formula & symmetry & case & theory & remark & result \\
\hline
trigonal S$_{2}$Se$_{5}$TeZr$_{4}$ & #156 & -1.5% biaxial strain parallel to (0001) & MS-B86bl & - & density of states within about 0.4 eV of the Fermi level 0.187 states/eV per atom \\
monoclinic CoSe$_{8}$Zr$_{4}$ & #12 & - & HSE06 & - & density of states within about 0.4 eV of the Fermi level 0.264 states/eV per atom; spin polarisation near the Fermi level -0.50 %; largest spin moment on one atom 2.043 μB \\
orthorhombic Ag$_{6}$Mg$_{5}$Pb & #71 & - & r²SCAN+SOC & - & density of states within about 0.4 eV of the Fermi level 0.251 states/eV per atom \\
triclinic cupric tungstate & #2 & uniaxially strained by +1% along [001] & PBEsol & - & density of states within about 0.4 eV of the Fermi level 0.373 states/eV per atom; energy relative to the unstrained cell 0.142 meV/atom; uniaxial stress, positive in tension 0.755 GPa \\
TaPt3Se6Te2 & P3m1 & - & r²SCAN+D3(BJ) & - & density of states within about 0.4 eV of the Fermi level 0.405 states/eV per atom \\
Ag2Sn3Pb & Pn-3m & - & LDA (VWN) & doubtful & density of states within about 0.4 eV of the Fermi level 0.595 states/eV per atom \\
trigonal S$_{8}$Sn$_{2}$TiV & #164 & biaxially strained by -3.6% in the (0001) plane, cell otherwise fixed & r²SCAN+D3(BJ) & - & density of states within about 0.4 eV of the Fermi level 0.222 states/eV per atom; spin polarisation near the Fermi level 67.08 %; largest spin moment on one atom 1.233 μB \\
monoclinic S$_{4}$Sn$_{3}$Te$_{4}$Zr & #5 & - & r2SCAN & - & density of states within about 0.4 eV of the Fermi level 0.312 states/eV per atom \\
monoclinic CrMo$_{3}$V$_{8}$ & #12 & +1.5% biaxial strain parallel to (100) & SCAN+rVV10 & - & density of states within about 0.4 eV of the Fermi level 1.174 states/eV per atom \\
hexagonal Al$_{3}$PtTi$_{2}$ & #194 & +1% biaxial strain parallel to (0001) & MS-B86bl & - & density of states within about 0.4 eV of the Fermi level 0.603 states/eV per atom; spin polarisation near the Fermi level -15.68 %; largest spin moment on one atom 0.865 μB \\
orthorhombic AgHg$_{2}$MgTe$_{4}$ & #40 & - & SOGGA & - & density of states within about 0.4 eV of the Fermi level 0.431 states/eV per atom \\
BaMnNiAs2 & I-4m2 & spins up-up-down & r2SCAN & - & density of states within about 0.4 eV of the Fermi level 0.509 states/eV per atom; spin polarisation near the Fermi level 21.93 %; largest spin moment on one atom 3.585 μB \\
Zr8Ir5RhCo2 & Cm & - & PBEsol & - & density of states within about 0.4 eV of the Fermi level 0.661 states/eV per atom \\
orthorhombic AuScSn & #62 & - & WC & - & density of states within about 0.4 eV of the Fermi level 0.590 states/eV per atom \\
cubic Lu$_{3}$S$_{4}$ & #220 & - & r2SCAN & - & density of states within about 0.4 eV of the Fermi level 0.521 states/eV per atom \\
rhombohedral As$_{3}$Ba$_{2}$Cu$_{3}$Sr & #155 & +1% axial strain along [11$\bar{2}$0] at fixed cross-section & vdW-DF2 & - & density of states within about 0.4 eV of the Fermi level 0.269 states/eV per atom \\
Pd2PSb2Cl & P21 & - & LDA & - & density of states within about 0.4 eV of the Fermi level 0.305 states/eV per atom \\
orthorhombic AlHf$_{2}$O$_{5}$ & #63 & - & SG4 & - & density of states within about 0.4 eV of the Fermi level 0.188 states/eV per atom \\
trigonal B$_{4}$Ga$_{2}$N$_{5}$P & #156 & - & SCAN & doubtful & density of states within about 0.4 eV of the Fermi level 0.211 states/eV per atom \\
triclinic Mo$_{4}$Se$_{10}$Ta & #1 & external pressure of 1.5 GPa & r²SCAN+D3(BJ) & - & density of states within about 0.4 eV of the Fermi level 0.321 states/eV per atom \\
tetragonal GaMn$_{2}$Ru & #123 & external pressure of 8 GPa & r2SCAN & - & density of states within about 0.4 eV of the Fermi level 0.456 states/eV per atom; largest spin moment on one atom 3.487 μB \\
tetragonal Fe$_{6}$IrPtTi$_{8}$ & #139 & - & LDA & - & density of states within about 0.4 eV of the Fermi level 0.865 states/eV per atom \\
trigonal Co$_{3}$Mn$_{5}$V$_{3}$Zn & #156 & with the lattice vectors of Nb$_{3}$Mn$_{5}$Co$_{3}$Zn & r2SCAN & doubtful & density of states within about 0.4 eV of the Fermi level 0.902 states/eV per atom; largest spin moment on one atom 2.608 μB \\
Cu4In3Sn3Sb2 & R3m & on the lattice of Au4In3Sn3Sb2 & PBEsol & - & density of states within about 0.4 eV of the Fermi level 0.464 states/eV per atom \\